Calculated properties

C₂₄H₂₄F₆PS₁₆ (P1̄) by r2SCAN+rVV10 -> interband ε2 at 3 eV 1.2, interband ε2 at 5 eV 1.9
ZrNi9In2 (R-3m) by r2SCAN -> Vzz(Zr) 8.47 ×10²¹ V/m², asymmetry parameter η of the Zr EFG tensor 0.00, magnitude of the Zr quadrupole coupling constant 36.0 MHz, highest Zr NQR frequency 10.8 MHz, Vzz(In) 1.33 ×10²¹ V/m², asymmetry parameter η of the In EFG tensor 0.00